DFT (r2SCAN) gives In3Mo2V4C3 (No. 15) a resistivity–mean free path product along the worst axis of 25.1 ×10⁻¹⁶ Ω m².